Calculated properties

## NiSi2 [Fm-3m], Na diffusion via vacancies, on Si's site, paired with a vacancy of Si
r2SCAN results
Bader charge of Na in the lowest-energy configuration: 0.79 e
local magnetic moment on Na in the most stable configuration: 0 μ_B
relaxation volume in the lowest-energy state: -3.9 Å³
nearest sodium-nickel separation in the lowest-energy state: 2.34 angstrom
nearest sodium-silicon separation in the lowest-energy state: 2.97 angstrom

## Zn monomer at a close-packed step on Ta(110)
transition-state theory on r²SCAN+rVV10 with PBEsol's prefactor results
remark: this method missed its lab check on barriers; the program warned about an electronic state; the slab's magnetism may be an artefact; the prefactor is assumed, and may be tenfold off
exchange rate per path for step descent at 25 °C: 0.0071 s⁻¹
exchange rate per path for step descent at 100 °C: 5.2 s⁻¹
exchange rate per path for step descent at 250 °C: 9700 s⁻¹
exchange rate per path for step descent at 400 °C: 630000 s⁻¹

## BN [F-43m], interstitial Fe, charge -1, 1 unpaired electron, no free-carrier scattering, 1e20 defects/cm³
r²SCAN + T-matrix and Boltzmann transport results
remark: this method missed its lab check on dopants that give free carriers; the defect's scattering is probably a little low; leaves out scattering by the defect's spin or reorientation
average phonon-defect scattering rate at 3 THz: 3.1 ns⁻¹
average phonon-defect scattering rate at 4 THz: 390 ns⁻¹
average phonon-defect scattering rate at 6 THz: 40 ns⁻¹
average phonon-defect scattering rate at 8 THz: 280 ns⁻¹
average phonon-defect scattering rate at 12 THz: 260 ns⁻¹
average phonon-defect scattering rate at 16 THz: 220 ns⁻¹

## rhombohedral TiBaO3 [R3m], Fe replacing Ti
HSE06 results
remark: not converged with the cell's size; less sure for a partly filled d or f shell; a charge may not be stable; the host's gap is unsure; this method missed its lab check
(3+/2+) charge transition level above the VBM: 0.47 eV
(3+/2+) charge transition level below the CBM: 3.69 eV

## β-Si3N4(0001) with NH2 and NH coverages of 6.0 and 6.0 nm⁻², band of the Si-N stretch of NH2 bonded to Si (mixed with the motion of the slab's own bonds; the lower in wavenumber of 2 such; one mode per cell) at the reacting site after the step Ru(dmbd)(CO)3 → Ru(dmbd)(CO)2* + CO (dmbd = 2,3-dimethylbutadiene), 1.5 nm² cell
PBEsol results
remark: the product may have lower forms
average length of the stretching bonds: 1.759 angstrom

## amorphous In-Ga-Zn oxide (In:Ga:Zn = 2:1:3), O atom (bonded to 2 In and 2 Zn; to 3 In and 1 Zn without the defect; 3.51 Å from the defect) at interstitial H (charge -1; as a hydroxyl; nearest metals Zn at 2.5 Å, Zn at 2.6 Å, In at 2.8 Å, Ga at 3.0 Å and In at 3.2 Å)
HSE06 on r²SCAN geometries results
remark: such values missed their lab check; a learned potential made the glass; it may ionize in a larger cell; metals trap two of the electrons, and in HSE06 such forms are almost never as stable as charge +1; includes a lasting rearrangement of the glass
¹⁷O quadrupole coupling C_Q (eQV_zz/h): -2.61 MHz

## wurtzite ZnO [P63mc], vanadium (V, which isn't a vacancy) on Zn's site, net spin 0 μB at charge +3 and 1 μB at charge +2
DD-r²SCAN results
remark: from an extrapolated curve; such barriers missed their lab check, and real ones can be far lower
ΔEb for electron capture, q = +3 (classical, from potential energy curves along the configuration coordinate): 0.29 eV

## amorphous In-Ga-Zn oxide (In:Ga:Zn = 1:1:2), defect-free
LAK on r²SCAN geometries results
remark: such values missed their lab check, which had only other elements; a learned potential made the glass
¹¹⁵In ⟨abs(C_Q)⟩ (mean over 8 quenched cells): 206 MHz
site-averaged absolute QCC (C_Q) of In-115, minimum among 8 quenched structures: 198 MHz
largest site-averaged ¹¹⁵In C_Q magnitude among 8 quenched models: 222 MHz
1σ dispersion of the mean absolute C_Q(¹¹⁵In) over 8 quenched samples: 9 MHz

## bixbyite In2O3, Ni replacing In, S6-symmetric In site, charge -1, 2 unpaired electrons
HSE06 results
Ni self-force constant along the softest principal axis: 7.6 eV/Å²
middle eigenvalue of the on-site force-constant matrix of Ni: 10.0 eV/Å²
largest eigenvalue of the on-site force-constant matrix of Ni: 10.0 eV/Å²

## layered hexagonal (held flat) AlN with Zn on 16.7% of the cation sites and Zr on 16.7% of the cation sites, clamped to the wurtzite phase's (0001) plane at +1% biaxial strain, one quasi-random Al32Zn8Zr8N48 cell
r²SCAN+rVV10 results
remark: not checked against measurements
lattice parameter a: 3.253 angstrom
lattice constant c: 4.581 angstrom

## Ir(111), with a quarter layer of O in fcc hollows (2×2), surface O atom (bonded to 3 Ir, and to Al of the adsorbate; 0.1 Å above the adsorbate-free surface's top heavy atom) beside intact adsorbed AlMeCl2, coverage 0.98 per nm²
r²SCAN on r²SCAN+rVV10 geometries results
remark: at best metastable, as a reacted form is lower
O Bader charge (ground state): -1.15 e
net Bader charge of the core-ionized oxygen atom, core-hole charge included: -0.81 e

## fluorinated monoclinic HfO2(-111) surface (18.3 F/nm²), surface F atom (bonded to 2 Hf; 0.3 Å below the adsorbate-free surface's top heavy atom; one of 2 alike) beside intact adsorbed Hf(NEtMe)4, coverage 0.76 per nm²
HSE06 ΔSCF on r²SCAN+rVV10 geometries results
remark: its lab check passed, but had no case like this; the surface is metastable, as it has a lower form; a bond of the surface opens
F 1s binding energy (referenced to the vacuum level of the adsorbate-free surface, calibrated to one measured line): 692.35 eV

## In-Ga-Zn oxide (amorphous, 3:1:2 metal atomic ratio), O atom (bonded to 1 In and 2 Ga; 3.95 Å from the defect) at an O vacancy holding one H (charge -1; as H on metal; the missing O was bonded to 1 In and 2 Zn; nearest metals Zn at 1.8 Å, Zn at 2.0 Å, In at 2.1 Å, In at 3.3 Å and Ga at 3.4 Å)
r2SCAN results
remark: such values missed their lab check; a learned potential made the glass; it may ionize in a larger cell; metals trap two of the electrons, and in HSE06 such forms are almost never as stable as charge +1
¹⁷O quadrupole coupling C_Q (eQV_zz/h): 5.02 MHz
EFG asymmetry parameter η: 0.45

## exchange reaction MoH2Cl2(g) + BH3(g) → MoH3Cl(g) + BH2Cl(g)
ωB97M-V//ωB97X-D3(BJ) results
remark: not checked against measurements; the saddle lies below the separated products
enthalpy barrier at 298 K with respect to the free reactants on the triplet potential energy surface: -32.0 kJ mol⁻¹

## amorphous In-Ga-Zn oxide (In:Ga:Zn = 1:3:2), Ga atom (bonded to 4 O; 3.24 Å from the defect) at an O vacancy with one H 2.1 Å away (charge -1; as H on metal; the missing O was bonded to 1 In, 1 Ga and 1 Zn; the metals nearest to the vacant site are Zn at 1.5 Å, Ga at 1.6 Å, In at 2.4 Å, Ga at 3.1 Å and Zn at 3.3 Å)
HSE06 on r²SCAN geometries results
remark: such values missed their lab check; a learned potential made the glass; the structure isn't a minimum in HSE06; metals trap two of the electrons, and in HSE06 such forms are almost never as stable as charge +1
⁷¹Ga quadrupolar coupling constant C_Q: -20.7 MHz

## NbN [Fm-3m], under a constant hydrostatic tension of 2 GPa, in tension along [100], other stresses relaxed, stress and strain counted from the hydrostatic state
PBEsol results
remark: in r2SCAN the structure is unstable, or nearly so, even before it's strained
true stress at 15% elongation: 29.6 GPa

## BAs [F-43m], Au on B's site at the B core of the 90° Shockley partial, Burgers vector 1/6⟨112⟩, line along ⟨110⟩, glide plane (111), core structure: glide set, with the double-period reconstruction, one defect per 13.5 Å of line
HSE06 on r²SCAN geometries results
remark: the same calculation in r2SCAN missed its lab check in Si
defect–dislocation interaction energy, attraction counted as positive, Fermi energy 0.13 eV above the valence band edge: 2.70 eV
defect–dislocation interaction energy, attraction counted as positive, Fermi energy 0.98 eV above the valence band edge: 2.04 eV

## amorphous In-Ga oxide (In:Ga = 2:1), In atom (bonded to 5 O; 3.23 Å from the defect) at an O vacancy holding one H (charge -1; as H on metal; the missing O was bonded to 1 In and 2 Ga; nearest metals In at 1.5 Å, Ga at 2.1 Å, Ga at 2.1 Å, In at 3.2 Å and Ga at 3.4 Å)
r2SCAN results
remark: not checked against measurements; a learned potential made the glass; the structure isn't a minimum in HSE06; it may ionize in a larger cell; metals trap two of the electrons, and in HSE06 such forms are almost never as stable as charge +1; without the cell's charged background, about 0.2 eV higher per unit of positive charge; with the core hole its sign may differ
initial-state contribution to the In 1s binding energy shift from the average over In atoms in the defect-free film: 0.00 eV
In 1s binding energy shift without final-state effects, relative to the same atom in the absence of the defect: 0.07 eV

## luzonite AlGa3As4, Ti interstitial defect, an ordered alloy, with the pure elements as reservoirs
r²SCAN with HSE06 band edges results
remark: a lower state may be missing; not checked against measurements
midgap formation energy: 1.41 eV
lowest-formation-energy charge state at midgap: 1 e

## (0001) Al0.25Ga0.75N capped with Al2O3, Ga atom (bonded to 3 N at 1.97 to 2.02 Å; 1.9 Å from the defect's centre; 3.4 Å into the Al0.25Ga0.75N from the interface at the Ga face (0001) of Al0.25Ga0.75N) at an N vacancy (charge 0; spin moment 1 μB; 4.0 Å into the Al0.25Ga0.75N from the interface at the Ga face (0001) of Al0.25Ga0.75N) in a stack
PBEsol ΔSCF on HSE06 geometries results
remark: atoms' shifts narrowly missed their lab check; one small model of the interface; the glass has partly ordered
gallium 2p chemical shift excluding final-state screening, referred to the average photoemission line inside the Al0.25Ga0.75N without the defect: 0.25 eV
screening part of ΔBE(Ga 2p) vs. avg. BE inside defect-free Al0.25Ga0.75N: -0.52 eV

## wurtzite AlN, Mn replacing Al, charge +2, spin 1, about C3v symmetry, nucleus: Al with 4 N at 1.89 Å, 5.02 Å from the atom with the most spin
DD-PBE0 on HSE06 geometries results
remark: the isotropic part lacks core polarization
isotropic ²⁷Al HFCC: -0.62 MHz
b(²⁷Al) = (A∥ − A_iso)/2: 0.15 MHz

## W substitution for Sc at the coincidence-lattice interface between Al3Sc(111) and O-terminated α-quartz SiO2(0001), one solute atom per 0.87 nm², matched at 3:4 surface cells, rotated by 30°, SiO2 strained by 1.7% and 1.7%
PBEsol results
remark: not checked against measurements; an idealized interface, with no sites tried inside the SiO2; the partner has distorted; a lower structure may exist
E_seg,min (from a substitutional site in bulk Al3Sc, negative if bound): -0.62 eV

## In-Ga-Zn oxide (amorphous, 2:1:1 metal atomic ratio), O atom (neighbours Ga at 1.90 Å (which has 4 O), In at 2.11 Å (5 O), In at 2.21 Å (6 O), Zn at 2.25 Å (5 O); 3.72 Å from the defect) at an O vacancy (charge 0; the missing O was bonded to 2 In, 1 Ga and 1 Zn; nearest metals Ga at 2.2 Å, Zn at 2.2 Å, In at 2.3 Å, In at 2.6 Å and In at 3.0 Å)
LAK ΔSCF on r²SCAN geometries results
remark: not checked against measurements; a learned potential made the glass; includes a lasting rearrangement of the glass
O 1s core-level binding energy shift relative to the O average in the defect-free film: 0.68 eV

## gas-phase dissociative electron attachment e⁻ + Te(NH2)(OtBu) → Te(OtBu)⁻ + NH2
CCSD(T)//ωB97X-D3(BJ) results
remark: not checked against measurements
Eth (thermochemical, 0 K): 0.55 eV